First-principles data

We ran r2SCAN molecular dynamics on the recoil ejection of RuCl from the surface of initially clean Ru(0001) surface with Cl at a coverage of 1.3 × 10¹⁴ cm⁻² (kick along the outward normal to the group fragment of 1 Ru and 1 Cl as a whole with ligands that it shared with its neighbours, which has 9 Ru-Ru and 2 Cl-Ru bonds to the surface and whose Ru lies 1.95 Å below the highest atom, 0.76 nm² cell at 0 K, one trajectory after a recoil of 8.844 eV) and found that its kinetic energy of the fragment of 1 Ru and 1 Cl along the normal (at 169.09 fs) is 0.60 eV and its kinetic energy of the fragment of 1 Ru and 1 Cl along the normal (at 245 fs) is 0.16 eV.